DFT results

When the band of the symmetric C-H stretch of CH3 bonded to Si (one mode per cell) at the reacting site after the step SiH3CH3(g) → SiH2CH3* + H* (at an adatom and the nearest rest atom (bare Si and bare Si)) on clean Si(111)-2×2 with adatoms (1.5 nm² surface cell) is calculated with rev-vdW-DF2 (remark: the product may have lower forms), the mean length of the stretching bonds is 1.102 Å. We ran r2SCAN+rVV10 on the band of the Al-F stretch of F bonded to Al (the lower in wavenumber of 2 such; 9 modes per cell) on fluorinated α-Al2O3(1-102), with 8.2 terminal F and 8.2 bridging F per nm² (1.2 nm² cell) and found that its mean length of the stretching bonds is 1.625 Å and its Cartesian force constant between the bond's two atoms (along the bond) is 31.3 eV/Å². When the band of the Si-H stretch of SiH2 bonded to two Ge (the lower in wavenumber of 2 such; one mode per cell) at the reacting site before the step Cl* + H* → HCl(g) (with both atoms from the first of two neighbouring top atoms that aren't dimerised (SiH-Cl and SiH-H); each site atom also has an outer H) on otherwise H-covered Ge(001)-2×1, with its top layer of Si (2.6 nm² surface cell) is calculated with r2SCAN+rVV10, the mean length of the stretching bonds is 1.493 Å and the Cartesian force constant between the bond's two atoms (along the bond) is 15.9 eV/Å². When the band of the O-H stretch of weakly hydrogen-bonded OH bonded to Si (one mode per cell) at the reacting site after the step O-H* + SiHCl3 → O-SiHCl2* + HCl on amorphous SiO2 with 4.1 OH per nm² (1.5 nm² cell) is calculated with r2SCAN+rVV10 (remark: one small patch, and a learned potential made the glass; the product may have lower forms), the mean length of the stretching bonds is 0.966 Å, the Cartesian force constant between the bond's two atoms (along the bond) is 46.9 eV/Å² and the hydrogen-bond length from H to Cl is 2.34 Å. We ran r2SCAN+rVV10 on the band of the C-H stretch of CH2 bonded to C and N (the 3rd highest in wavenumber of 3 such; 4 modes per cell) at the reacting site after the step N-H* + Hf(NEtMe)4 → N-Hf(NEtMe)3* + HNEtMe on AlN(10-10) fully covered with Al–NH2 and N–H groups (one adsorbate per top-layer Al or N) (0.9 nm² surface cell) (remark: the product may have lower forms) and found that its mean length of the stretching bonds is 1.107 Å. When the band of the antisymmetric N-C stretch of CH3 bonded to N (mixed with the skeletal bend at Hf bonded to five N; rock of CH3 bonded to N; 2 modes per cell) at the reacting site after the step N-H* + Hf(NMe2)4 → N-Hf(NMe2)3* + HNMe2 on NH2/NH-terminated β-Si3N4(0001) (6.0 NH2 nm⁻², 6.0 NH nm⁻²) (1.5 nm² surface cell) is calculated with GGA-PBEsol (remark: the product may have lower forms), the mean length of the stretching bonds is 1.443 Å. We ran rev-vdW-DF2 on the band of the symmetric Si-C stretch of CH3 bonded to Si (one mode per cell) at the reacting site after the step O-H* + SiMe3(NMe2) → O-SiMe3* + HNMe2 on hydroxyl-covered wurtzite-type ZnO(0001) with 5.6 bridged OH groups per nm² (1.1 nm² surface cell) (remark: the slab has an unscreened polarization field; the product may have lower forms) and found that its mean length of the stretching bonds is 1.890 Å. We ran rev-vdW-DF2 on the band of the O-H stretch of hydrogen-bonded OH bonded to two Hf (the higher in wavenumber of 2 such; one mode per cell) at the reacting site after the step O-H* + WF6 → O-WF5* + HF on (-111) facet of monoclinic HfO2 hydroxylated to 2.3 terminal and 2.3 bridging OH sites per nm² (1.3 nm² surface cell) (remark: the product may have lower forms) and found that its mean length of the stretching bonds is 0.985 Å.